Calculated properties

An O atom (bonded to 2 Ga and 1 Zn; to 2 Ga and 2 Zn without the defect; 2.86 Å from the defect) at an O vacancy holding two H (charge 0; as two H on metals; the missing O was bonded to 2 Ga and 1 Zn; nearest metals Ga at 1.7 Å, Ga at 2.9 Å, Ga at 3.1 Å, Zn at 3.6 Å and Ga at 3.7 Å) in gallium zinc oxide (amorphous, 1 Ga per 1 Zn) was studied in LAK on r²SCAN geometries (remark: such values missed their lab check; a learned potential made the glass; includes a lasting rearrangement of the glass), where its ¹⁷O quadrupole coupling C_Q (eQV_zz/h) equals -2.63 MHz.
Within rev-vdW-DF2, the reaction Ru(CH3C(CH2)CH3)Cl3* → RuCl3* + CH3C(CH2)CH3* on Al/Ru-terminated RuAl(110) (remark: this method missed its lab check; the barrier may be far too high, as the path may not begin at the reactant's lowest pose) is found to have an activation energy from the adsorbed reactant of 0.44 eV.
Within PBEsol, the band of the skeletal bend at CH bonded to two C and Ru (mixed with the skeletal bend at Ru bonded to two C and 9 Ru; bend of CH bonded to two C and Ru; the higher in wavenumber of 2 such; one mode per cell) at the reacting site before the step C5H5* → C5H4* + H* (earlier: Cp is adsorbed alone) on bare Ru(0001) (1.0 nm² cell) (remark: such values missed their lab check in r2SCAN+rVV10) is found to have a vibrational frequency in the harmonic approximation of 738 cm⁻¹.
Within B3LYP-D4/C-PCM, the aqueous cleavage of the Si-O bond of Si(OH)3-OSi(NH2)3 (a cluster model of silicon oxynitride) by F⁻ (3 further explicit waters, etchant at 1 mol/L, associative path) (remark: this method missed its lab check) is found to have a free energy difference at 25 °C between the two points that fix the ωB97M-V barrier (upper minus lower) of 64.7 kJ mol⁻¹.
Within rev-vdW-DF2, the CH3OH* → CH3O* + H* step on rhodium(111) carrying 2.5 preadsorbed N,N'-dimethylacetamidinate (Me-amd) ligands per nm² (1.57 nm² cell, Me-amd: N,N'-dimethylacetamidinate) (remark: not checked against measurements) is found to have a ΔrE for separately adsorbed species of -0.01 eV.
The reaction O-Ta(NMe2)4* + H2O + H2O → O-Ta(NMe2)3(OH)* + HNMe2 + H2O (co-reactant's ligand exchange; following O-H* + Ta(NMe2)5 → O-Ta(NMe2)4* + HNMe2; the grafted Ta is bonded to one O of the surface) on low-cristobalite SiO2(101) carrying 4.9 single (Q³) SiOH groups per 100 Å² (cell area 1.63 nm²) was studied in RPBE//r²SCAN+rVV10 (remark: not checked against measurements), where its pre-reaction co-adsorption energy of both molecules, negative if bound equals -0.58 eV, its reaction energy after byproduct desorption, relative to the separated reactants equals -0.90 eV, its reaction energy from separated reactants to separated products at the most favorable site found equals -1.05 eV, its ΔE_rxn from separated reactants to products still adsorbed on the surface equals -0.56 eV and its desorption energy of the two gas-phase products equals -0.33 eV.
An O atom (in CH3O3S; bonded to S; accepting an H bond from O; one of 2 alike) of the adsorbed product of the step OH* + MeSO3H → O3SMe* + H2O on hydroxylated rutile SnO2(110) with terminal OH groups at 4.7 per nm² and bridging OH groups at 4.7 per nm² (θ = 0.78 nm⁻²) was studied in PBEsol ΔSCF on r²SCAN+rVV10 geometries (remark: not checked against measurements; the product may have lower forms), where its core-level shift (CLS) of O 1s with respect to O bound to S in the free methanesulfonic acid molecule equals -1.53 eV.
a lone Ag adatom on bare anatase TiO2(101) was studied in transition-state theory on PBEsol with r²SCAN+rVV10's prefactor (remark: the same calculation in r2SCAN+rVV10 missed its lab check on barriers), where its Γ_hop per path in the easiest direction at 25 °C equals 150 s⁻¹, its Γ_hop per path in the easiest direction at 100 °C equals 22000 s⁻¹, its Γ_hop per path in the easiest direction at 250 °C equals 6.6e+06 s⁻¹ and its Γ_hop per path in the easiest direction at 400 °C equals 1.5e+08 s⁻¹.
The band of the rock of CH3 bonded to Al and Mo (the higher in wavenumber of 2 such; one mode per cell) at the reacting site after the step AlMe3 → AlMe2* + Me* on bare Mo(110) (1.1 nm² cell) was studied in r²SCAN+rVV10 (remark: not checked against measurements; the product may have lower forms), where its infrared intensity per cell for polarization perpendicular to the surface equals 0.6 km/mol.
N_ad on free-standing ML WSi2N4 was studied in rev-vdW-DF2 (remark: an unsure charge correction; such values missed their lab check), where its (-/2-) double acceptor level above the valence band equals 2.25 eV, its (-/2-) double acceptor level below the conduction band equals -0.17 eV and its (-1/-2) charge transition level relative to the vacuum level equals -3.10 eV.
Within LAK on r²SCAN+rVV10 geometries, HfS2 (P-3m1) with 2.08% V substitution for Hf (3.1×10²⁰ cm⁻³) (bulk layered compound, periodic impurities in the neutral charge state, lattice vectors from r2SCAN+rVV10 before doping, SOC off) (remark: not checked against measurements) is found to have a host-core-aligned shift of the valence band maximum (VBM) with doping of 0.008 eV, a Bloch character retained by the valence band edge of 100 %, a VBM weight on V of 0.1 %, a valence-band-edge spin splitting ΔEv (minority − majority) of -0.003 eV, a ΔE_CBM (doped minus undoped, host cores aligned) of 0.022 eV and a conduction-band-edge spectral weight after doping of 83 %.
Within DD-r²SCAN, a substitutional Hf impurity at the Si site next to a substitutional Mg impurity at the Si site in beta-Si3N4 (ground-state configuration in each charge state) (remark: the supercell may bias an open shell's anisotropy; not checked against measurements) is found to have a minimum eigenvalue of the elastic dipole tensor P(q = -1), electron chemical potential at the VBM (positive for a defect that expands the host) of 17.7 eV, an intermediate principal component of the defect elastic dipole in charge state -1, Fermi energy at the valence-band maximum, positive for a defect that expands the host of 39.2 eV and a largest principal value of the elastic dipole tensor in charge state -1 with the Fermi level at the VBM (positive for lattice expansion) of 41.9 eV.